Computed values

At the r²SCAN level, Hf4CNS2 [#164] shows a spectral width of the indefinite-permittivity range of 0.00 eV and a mean ε2 over 800–2500 nm (interband only, no Drude term) of 24. At the r²SCAN level, YAl [#63] shows a spectral width of the indefinite-permittivity range of 0.00 eV and a mean ε2 over 800–2500 nm (interband only, no Drude term) of 25. At the r²SCAN level, Sr2Pd6AuSb [#12] shows a spectral width of the indefinite-permittivity range of 0.00 eV and a mean ε2 over 800–2500 nm (interband only, no Drude term) of 28. According to r²SCAN, Y4InC2Bi [#187] has a spectral width of the indefinite-permittivity range of 0.28 eV and a mean ε2 over 800–2500 nm (interband only, no Drude term) of 19. At the r²SCAN level, YAgZn [#12] shows a spectral width of the indefinite-permittivity range of 0.00 eV and a mean ε2 over 800–2500 nm (interband only, no Drude term) of 42. At the r²SCAN level, YAgAu3 [#11] shows a spectral width of the indefinite-permittivity range of 0.00 eV and a mean ε2 over 800–2500 nm (interband only, no Drude term) of 40. According to r²SCAN, HfPd4Al5 [#123] has a spectral width of the indefinite-permittivity range of 0.00 eV and a mean ε2 over 800–2500 nm (interband only, no Drude term) of 36. At the r²SCAN level, Ag6SnSb [#25] shows a spectral width of the indefinite-permittivity range of 0.00 eV and a mean ε2 over 800–2500 nm (interband only, no Drude term) of 37.